wurtzite-type Al₀.₆₇Sc₀.₃₃N(0001) capacitor with Zr-terminated ZrN(111) electrodes at zero bias, single-domain film of 8 cation layers, zigzag-chain ordering of the minority cation, abrupt interfaces, rocksalt ZrN coherently strained to the film / self-consistent HSE06 on r²SCAN+rVV10 geometries (remark: not checked against measurements; a hybrid is unreliable in the metal) / out-of-plane electric field in the film (negative when opposite to the polarization) -3.6 MV/cm
short-circuited Rh(001)/PbTiO₃(001)/Rh(001) capacitor with a tetragonal P4mm film, 17 cation planes thick, ending in PbO, fcc Rh strained to fit the film, abrupt single-domain model / LDA on r²SCAN+rVV10 geometries (remark: not checked against measurements) / out-of-plane electric field in the film (negative when opposite to the polarization) -0.7 MV/cm